Simulation summary

| formula | system | method | remark | reaction energy of the conversion [eV] |
|---|---|---|---|---|
| clean (101) surface of anatase TiO$_{2}$ | reaction Ti* + SiBr4(g) → [1 Si in Ti's place]* + TiBr4(g) at a top Ti atom (originally bonded to 5 O), 1.55 nm² cell | HSE06-D3(BJ)//r2SCAN+rVV10 | not checked against measurements | -0.04 |